Task: estimate the r2SCAN meta-GGA result for PtYGe (space group No. 44).
Answer: crystallographic density Dx 10.17 g/cc, energy above the lowest-energy combination of other phases -86 meV per atom, E_coh per atom 5.80 eV per atom and density of states at the Fermi level 0.31 per eV per atom

Experimentally, Ni3Bi2S2 (parkerite, Pmc21) has a density of 8.4 g/cm³.
Q: What does r2SCAN+rVV10 give for Ni3Bi2S2 (space group C2/m)?
A: The crystallographic density Dx is 8.67 g/cc, the energy above the lowest-energy combination of other phases is -19 meV per atom, the E_coh per atom is 4.05 eV per atom and the density of states at the Fermi level is 0.29 per eV per atom.

Task: estimate the r2SCAN+U result for MnCaSr3O5 (space group No. 12).
Answer: crystallographic density Dx 4.78 g/cc

As measured, ThBaO3 (perovskite type) has a density of 7.68 g/cm³ (X-ray cell volume).
Task: estimate the r2SCAN meta-GGA result for ThBaO3 (space group No. 140).
Answer: crystallographic density Dx 7.54 g/cc, energy above the lowest-energy combination of other phases 33 meV per atom and E_coh per atom 6.90 eV per atom

Q: What does r2SCAN meta-GGA give for FeNa2GeS4 (space group No. 121)?
A: The crystallographic density Dx is 3.10 g/cc, the energy above the lowest-energy combination of other phases is 61 meV per atom and the E_coh per atom is 3.64 eV per atom.

In the lab, MnO2 (phase not stated) shows a density of 5.2 g/cm³.
Q: What does r2SCAN+U give for MnO2 (space group No. 162)?
A: The crystallographic density Dx is 5.32 g/cc.

Measurements on NiNbP2 (Pnma) find a density of 6.25 g/cm³ (orthorhombic, directly measured density).
Task: estimate the DFT (PBE) result for NiNbP2 (space group No. 62).
Answer: crystallographic density Dx 6.40 g/cc, energy above the lowest-energy combination of other phases -17 meV per atom, E_coh per atom 5.45 eV per atom and density of states at the Fermi level 0.34 per eV per atom

Task: estimate the r2SCAN meta-GGA result for Na5VO4(SO4) (space group P21).
Answer: crystallographic density Dx 2.44 g/cc and E_coh per atom 4.52 eV per atom

Q: What does r2SCAN+U give for MnPbCs2Cl6 (space group No. 225)?
A: The crystallographic density Dx is 3.94 g/cc.

Q: What does DFT (PBE) give for Sn4Al3Pt3 (space group No. 229)?
A: The crystallographic density Dx is 9.25 g/cc, the energy above the lowest-energy combination of other phases is 242 meV per atom, the E_coh per atom is 4.35 eV per atom and the density of states at the Fermi level is 0.35 per eV per atom.

Q: What does r2SCAN+U give for Ni4Li11Te3O19 (space group No. 1)?
A: The crystallographic density Dx is 4.74 g/cc and the energy above the lowest-energy combination of other phases is 43 meV per atom.

Task: estimate the r2SCAN+rVV10 result for PdC2N2 (space group No. 43).
Answer: crystallographic density Dx 3.09 g/cc, energy above the lowest-energy combination of other phases 394 meV per atom and E_coh per atom 5.52 eV per atom